Compound; Functional; Remark; Thermochemical threshold E_th(0 K) [eV]
gas-phase dissociative ionization e⁻ + W(OMe)2 → W(OMe) + OCH3⁺ (rearranged) + 2 e⁻; r2SCAN-D4//ωB97X-D3(BJ); "not checked against measurements; a ground state's spin is unsure"; 12.46